Calculated properties

| crystal | system | functional | remark | solute segregation energy E_segr from the film's mid-thickness (negative for favourable segregation) [eV per Al] |
|---|---|---|---|---|
| a free-standing (111) film of 6 cation layers cut from polar orthorhombic (Pca21) ZrO2 | polar axis c, with 1 × (OH⁻ added on the positive face and H⁺ added on the negative face), doped with 1 Al for Zr and 1 interstitial H per 46 Å² cell, dopants in the outermost cation layer at the polarization's positive face | one-shot HSE06 on r2SCAN+rVV10 orbitals and geometries | the same calculation in r2SCAN+rVV10 missed its lab check | -1.293 |